Ca₂MnO₃ (Immm, #71)
functional: r2SCAN+U
me* along a: 0.47 m_0
electron effective mass along the b axis: 0.48 m_0
effective electron mass in the c direction: 0.52 m_0

Co₂PaO₄ (Imma, #74)
functional: r2SCAN+U shifted to the HSE06 gap
zero-frequency electronic refractive index: 2.65
high-frequency relative permittivity: 7.05
real refractive index (589 nm): 2.43
long-wavelength refractive-index anisotropy: 0.131
optical anisotropy Δn (589 nm): 0.568
direct-transition absorption onset at α = 1 × 10⁴ cm⁻¹: 1.57 eV